Simulation summary

optB88-vdW predicts that the (311) L1₂-ordered Pt3Ag surface (5.9 Å film) has a density of states within about 0.2 eV of the Fermi level of 1.158 states/eV per atom.

vdW-DF-C09 predicts that Co3Ni2Ag3 (#65) has a density of states within about 0.4 eV of the Fermi level of 1.308 states/eV per atom, a spin polarisation near the Fermi level of -75.65 % and a largest spin moment on one atom of 1.740 μB.

DFT-PBEsol predicts that the (001) CrAg8 surface (#139) (8.1 Å film) has a net moment of 0.50 μB/atom.

DFT-PBEsol predicts that a neutral vacant F site (VF) (12-fold site) in Na2UF6 (#147) (36-atom cell) has a calculated gap between filled and empty levels of 0.000 eV.

DFT-r2SCAN predicts that the (100) YRh2GaSi surface (#129) (8.1 Å film) (remark: doubtful) has a density of states within about 0.2 eV of the Fermi level of 0.495 states/eV per atom.

DFT-r2SCAN predicts that the (100) SrPdZnGa2 surface (#119) (4.4 Å film) has a work function of 3.35 eV.

DFT (LDA) gives Sn2Ge8SeS5Te4 (Amm2) (remark: doubtful: it includes the strain energy of another functional's geometry) an energy of formation of -0.18 eV/atom.

HISS gives Y6Rh5Pd (Cmmm) a density of states within about 0.4 eV of the Fermi level of 0.394 states/eV per atom.

DFT-HSE06 gives a Co atom occupying a Zn lattice site (CoZn) in ZnO (#216) (1 in 16) a calculated gap between filled and empty levels of 1.937 eV, a net spin moment of the cell of 3 μB and a largest spin moment on one atom of 2.659 μB.

DFT-PBEsol gives the (11-20) TlMnVCl6 surface (#149) (9.5 Å film) an electron affinity of 5.26 eV.

HLE17 predicts that Ac4O4Br3Cl (#107) has a mean electron mass of 0.70 m_e.

optB88-vdW gives the (100) surface of NbWMo2 (Immm) (6.3 Å film) (remark: doubtful: it includes the strain energy of another functional's geometry) a surface energy of 3.50 J/m2.

DFT-PBEsol gives a Pb atom occupying an Al lattice site (PbAl) in Mn2CoAl (#216) (1 in 8) (remark: doubtful) a calculated gap between filled and empty levels of 0.000 eV.

DFT-PBEsol predicts that FeCoGa (I4mm) has a density of states within about 0.4 eV of the Fermi level of 0.741 states/eV per atom, a spin polarisation near the Fermi level of -40.45 % and a largest spin moment on one atom of 2.254 μB.

DFT-r2SCAN predicts that the (11-20) Zr2TiVC4 surface (#160) (4.7 Å film) has a work function of 3.72 eV.

DFT-r2SCAN gives a Ga atom occupying an Al lattice site (GaAl) (next to 4 Pt) in Pt2CuAl3 (#115) (1 in 12) a lattice constant a of 4.157 Å, a lattice constant c of 11.65 Å, a mean distance from the doped site to its 4 nearest neighbours of 2.555 Å and a change in volume per atom of 0.072 %.

PET-MAD-S 1.6 (machine-learned potential) predicts that the (10-10) ZrTa2 surface (#194) (9.6 Å film) has a surface energy of 2.33 J/m2.

DFT-HSE06 predicts that a (001)-oriented film of AlSn4 (about 13 Å thick, with Pb for the outermost Sn) has a work function of 3.93 eV.

DFT-HSE06 predicts that the (010) surface of Pt5NiGeSi2 (Amm2) (17.3 Å film) (remark: doubtful) has a work function of 5.04 eV.

HISS predicts that a neutral vacant Ca site (VCa) (14-fold site) in Ca5Ga2Al (#69) (32-atom cell) has a density of states within about 0.4 eV of the Fermi level of 0.485 states/eV per atom.

DFT-r2SCAN gives a Se atom occupying a S lattice site (SeS) (next to 2 Mo and 1 Zr) in Zr2WMoS8 (#25) (1 in 16) a density of states within about 0.4 eV of the Fermi level of 0.500 states/eV per atom.

OFR2 gives K2AuBr4 (P4/mmm) a density of states within about 0.4 eV of the Fermi level of 0.315 states/eV per atom.

rev-vdW-DF2 gives the (101) Ta3WMo2 surface (#123) (9.1 Å film) a calculated band gap of 0.00 eV.

DFT-r2SCAN predicts that a neutral Nb-on-Ti antisite defect (NbTi) (site 1 of 2) in Ti3Ta2NbRu6 (#139) (24-atom cell, from the pure elements) has a defect formation energy of 1.44 eV.